DFT results

hexagonal Zr5CuSb3 (space group P63/mcm), point defect Au_{Cu}, 1 in every 4 substituted / BEEF-vdW (remark: doubtful: it includes the strain energy of another functional's geometry) / substitution energy -0.31 eV
monoclinic Cr3N2 (space group C2/m), point defect P_{N} (site 2 of 3), 1 in every 18 substituted / DFT-r2SCAN (remark: doubtful: the cells may be in different spin or electronic states, so their differences needn't come from the stated change) / substitution energy -4.53 eV
BaSb3 (space group C2/m), P substituting for Sb (3-fold site), 1 in 24 / MACE-MPA-0 (machine-learned potential) / substitution energy 0.26 eV
Sc4RhPd2In (space group R-3m), Au substituting for Pd, 1 in 8 / r²SCAN+SOC / substitution energy 0.04 eV
hexagonal Ti3Se4 (space group P63/m), point defect N_{Se} (6-fold site), 1 in every 16 substituted / DFT-HSE06 / substitution energy 0.78 eV
tetragonal HfCoGe2 (space group P4/nmm), point defect Ti_{Hf}, 1 in every 8 substituted / DFT-PBEsol / substitution energy 0.33 eV
Zr3Ge2 (space group P4/mbm), Hf substituting for Zr (4-fold site), 1 in 18 / optB88-vdW (remark: doubtful: it includes the strain energy of another functional's geometry) / substitution energy 0.08 eV
CaMoO4 (space group I41/amd), Nb substituting for Mo, 1 in 6 / DFT-HSE06 / substitution energy 1.16 eV
cubic Gd2Ti2O7 (space group Fd-3m), point defect P_{O} (next to 4 Gd), 1 in every 28 substituted / DFT-PBEsol / substitution energy 9.39 eV
tetragonal Cu2InAlTe4 (space group I-4), point defect Ge_{In}, 1 in every 5 substituted / r²SCAN+D3(BJ)-ATM (remark: doubtful: it includes the strain energy of another functional's geometry) / substitution energy 1.58 eV
monoclinic KLaSiS4 (space group P21), point defect Ca_{K}, 1 in every 4 substituted / r²SCAN+rVV10 (remark: doubtful: it includes the strain energy of another functional's geometry) / substitution energy 0.62 eV
Fe7B3 (space group P63mc), C substituting for B, 1 in 12 / DFT-PBEsol / substitution energy 0.81 eV
tetragonal WFeCo2 (space group P4/mmm), point defect Ti_{W}, 1 in every 8 substituted / PET-OMAD-S (machine-learned potential) / substitution energy -0.88 eV
Sr5Pt2Sn (space group Fmmm), Zn substituting for Pt, 1 in 8 / DFT-HSE06 / substitution energy 1.73 eV
Zr3Ti3GaSb2 (space group P-62m), Bi substituting for Sb, 1 in 6 / DFT-PBEsol / substitution energy 0.99 eV
tetragonal ZrNi2Al5 (space group I4/mmm), point defect W_{Zr}, 1 in every 5 substituted / DFT-r2SCAN / substitution energy 2.10 eV
monoclinic Sb2AsS2 (space group C2/m), point defect Ru_{Sb} (3-fold site), 1 in every 12 substituted / MACE-MPA-0+D3(BJ) (machine-learned potential) / substitution energy 1.24 eV
monoclinic Ca5ZnO6 (space group C2/m), point defect Ga_{Zn}, 1 in every 4 substituted / DFT-r2SCAN / substitution energy 1.26 eV
triclinic Pd3Se4 (space group P-1), point defect S_{Se} (5-fold site), 1 in every 20 substituted / DFT-PBEsol / substitution energy 0.12 eV
Cu2HgSnTe4 (space group I-42m), Ge substituting for Sn, 1 in 4 / DFT-PBEsol / substitution energy 0.30 eV
YHfCo4 (space group F-43m), Ca substituting for Y, 1 in 4 / MACE-MPA-0 (machine-learned potential) / substitution energy 0.93 eV
rhombohedral CaGeTe2 (space group R-3m), point defect Sb_{Te}, 1 in every 14 substituted / AM05 (remark: doubtful: it includes the strain energy of another functional's geometry) / substitution energy 1.59 eV
triclinic TaSnPtS6 (space group P1), point defect Nb_{Ta}, 1 in every 4 substituted / rVV10 (remark: doubtful: it relaxed to a cell whose proportions differ from the given one's by over 8%) / substitution energy -0.13 eV
Ti2Ir6B (space group P4/mmm), Fe substituting for Ir (13-fold site), 1 in 24 / DFT-PBEsol / substitution energy 0.51 eV
orthorhombic Sn7Ge2Si5 (space group Imm2), point defect Bi_{Sn} (site 6 of 7), 1 in every 14 substituted / WC (remark: doubtful: it includes the strain energy of another functional's geometry) / substitution energy 0.78 eV
Ba2PdO2F2 (space group I4/mmm), Rb substituting for Ba, 1 in 10 / MS-B86bl (remark: doubtful: it includes the strain energy of another functional's geometry) / substitution energy 3.79 eV
orthorhombic Sr2RuCo3Ge4 (space group C222), point defect Al_{Ge} (next to 4 Co), 1 in every 12 substituted / PET-MAD-S 1.6 (machine-learned potential) / substitution energy 0.55 eV
rhombohedral InSbSnS (space group R3m), point defect Mg_{In}, 1 in every 8 substituted / r²SCAN+SOC (remark: doubtful: it includes the strain energy of another functional's geometry) / substitution energy -0.40 eV
monoclinic MgAuBiTe3 (space group P21/m), point defect Na_{Mg}, 1 in every 4 substituted / DFT (LDA) (remark: doubtful: it includes the strain energy of another functional's geometry) / substitution energy 0.10 eV
monoclinic Ga3Al3N5P (space group Cm), point defect O_{N} (site 1 of 5), 1 in every 15 substituted / DFT-PBEsol / substitution energy -1.00 eV
orthorhombic In6NP5 (space group Pmm2), point defect Fe_{In} (site 4 of 4), 1 in every 12 substituted / r²SCAN+rVV10 / substitution energy 1.18 eV
monoclinic OsRuP4 (space group P2/m), point defect Mn_{Ru}, 1 in every 8 substituted / r²SCAN+rVV10 / substitution energy 0.94 eV